First-principles data

Calculations on a capacitor at V = 0 (film: wurtzite Al0.67Sc0.33N (0001), both electrodes: TiN (111) with Ti termination) (8 cation planes thick, ordered alloy with zigzag chains of the rarer cation, rock-salt TiN strained to fit the film, abrupt single-domain model, polarized from bottom to top, with one added H atom in the layer of cation plane 7 from the bottom, one per 55 Å², neutral cell, planes counted from the interface that the polarization points away from) with r²SCAN+rVV10 (remark: not checked against measurements; the electrode is strained by up to 5.6%) yield an out-of-plane polar shift between the cation and anion sublattices at cation layer 7 of 0.59 Å and an out-of-plane polar shift between the cation and anion sublattices at cation layer 8 of 0.64 Å.

Calculations on a shorted capacitor of wurtzite Al0.67Sc0.33N (0001) between Mo(110) electrodes (8 cation planes thick, ordered alloy with zigzag chains of the rarer cation, bcc Mo strained to fit the film, single domain, with Ti in place of the metal of the electrode's first plane at its top interface, polarized away from the top interface, planes counted from the interface that the polarization points away from) with r²SCAN+rVV10 (remark: not checked against measurements) yield an out-of-plane polar shift between the cation and anion sublattices at cation layer 7 of 0.53 Å and an out-of-plane polar shift between the cation and anion sublattices at cation layer 8 of 0.56 Å.

With r²SCAN+rVV10, we obtain for a PbZr0.5Ti0.5O3(001) thin-film capacitor (polar tetragonal P4mm phase) with TiN(001) electrodes at zero bias (short circuit) (17 cation planes thick, ending in (Zr,Ti)O2, ordered alloy, rock-salt TiN strained to fit the film, abrupt single-domain model, planes counted from the interface that the polarization points away from) (remark: not checked against measurements; the electrode is strained by up to 5.5%) an out-of-plane polar shift between the cation and anion sublattices at cation layer 7 of 0.34 Å, an out-of-plane polar shift between the cation and anion sublattices at cation layer 8 of 0.45 Å, an out-of-plane polar shift between the cation and anion sublattices at cation layer 9 of 0.34 Å, an out-of-plane polar shift between the cation and anion sublattices at cation layer 10 of 0.45 Å, an out-of-plane polar shift between the cation and anion sublattices at cation layer 11 of 0.33 Å and an out-of-plane polar shift between the cation and anion sublattices at cation layer 12 of 0.44 Å.